DFT results

compound	space group	method	result
Y2FeC4	#72	r2SCAN	elongation of the Wulff shape 1.44; flatness of the crystal's equilibrium form 1.28; relative area of the most exposed facet family in the Wulff construction 38 %; weighted surface energy γ̄ (Wulff shape) 1.34 J/m^2; nanoparticle formation energy (size 5 nm) -0.200 eV/atom; sphericity of the Wulff shape 0.87
TaSbO4	#2	the study of doping limits (r²SCAN, against HSE06's band edges)	p-type doping limit above the VBM 1.47 eV
Hg2CdZnS4	#121	r2SCAN	hydrogenic donor ionization energy E_D 6.0 meV; effective Bohr radius of a hydrogenic donor 78.7 Å; ε_static (point-charge screening) 15.2
strontium hexafluorosilicate (SrSiF6)	#166	r²SCAN+rVV10	formation energy from the elements -3.86 eV/atom